HSE predicts that a C(Hf) center in baddeleyite-type HfO2 (atoms exchanged with reservoirs of the pure elements) (remark: a hybrid suits this metal reservoir poorly; not checked against measurements) has an E_form (E_F at midgap) of 9.06 eV, a stable charge state q at midgap E_F of 0.00 e, a formation energy (charge +1, Fermi level at VBM) of 8.34 eV, a formation energy (charge 0, Fermi level at VBM) of 9.06 eV, a formation energy (charge -2, Fermi level at VBM) of 17.87 eV and a formation energy (charge -4, Fermi level at VBM) of 27.89 eV.
optB88-vdW//rev-vdW-DF2 predicts that the reaction Ni(tmeda)Cl2* → NiCl2* + tmeda* on Ni-terminated δ-Ni2Si(100) (axes b < a < c) (tmeda: tetramethylethylenediamine) (remark: the same calculation in rev-vdW-DF2 missed its lab check; the path may rise further; only an estimate, as no saddle converged) has a forward activation barrier from the adsorbed reactant of 0.20 eV and a transition-state energy referenced to the vapour-phase reactant of -2.50 eV.